First-principles data

Q: What does HSE06 give for Ag substituting for Cu (next to 8 Al, 1 Cu and 5 Ir) in Ir2Ni3Cu3Al8 (P4mm) (1 in 6)?
A: The substitution energy E<sub>sub</sub> is 0.86 eV.

Task: estimate the HSE06 result for the (100) surface of CaPt2AlSi (P4/nmm) (16.5 Å film).
Answer: density of states N(E) averaged over approximately E<sub>F</sub> ± 0.2 eV 0.408 states/eV per atom

Q: What does PBEsol give for WSe3O12 (R-3)?
A: The electron effective mass is 0.49 mₑ.

Q: What does r2SCAN give for the U<sub>2</sub>N<sub>2</sub>Te(101) surface (I4/mmm) (film thickness 3.7 Å)?
A: The density of states N(E) averaged over approximately E<sub>F</sub> ± 0.2 eV is 0.472 states/eV per atom, the spin polarisation near the Fermi level is 100 % and the largest on-site spin moment is 1.964 Bohr magnetons.